HSE predicts that IrAlInO6 (space group P-31c, #163) has an electronic permittivity of 6.77, a refractive index of 2.60, a birefringence of 0.256, a reflectance below the gap of 0.198 and an electronic polarisability of 15.4 Å³ per formula unit.

r2SCAN with spin–orbit coupling predicts that hole-type charge carriers in hexagonal Na3Sb (remark: The undoped crystal's own electrons and holes change the coefficient by 10 μV/K or more up to 10¹⁸ per cm³ at 900 K, and the second set's often at heavier doping and lower temperature too. Those values hang on the gap, and on giving electrons and holes the same relaxation time. r2SCAN usually makes a gap too narrow. HSE06 gives these bands a gap of 0.85 eV) has a Seebeck coefficient at 300 K (doping 1e+18 per cm³) of 473 μV/K, a Seebeck coefficient at 300 K (doping 1e+19 per cm³) of 282 μV/K, a Seebeck coefficient at 300 K (doping 1e+20 per cm³) of 138 μV/K and a Seebeck coefficient at 300 K (doping 1e+21 per cm³) of 62 μV/K.

HSE06 with spin–orbit coupling gives AlNi2Zr2Sb (space group I-42d, #122) a undoped carriers of each sign (600 K) of 2.2e+17 per cm³ and a undoped carriers of each sign (900 K) of 4.8e+18 per cm³.

r²SCAN predicts that TaLa3O7 (space group P-1, #2) has an energy above hull of 9 meV/atom, a cohesive energy of 7.24 eV/atom, a density of 7.02 g/cm³ and a formation energy with spin-orbit coupling of -3.637 eV/atom.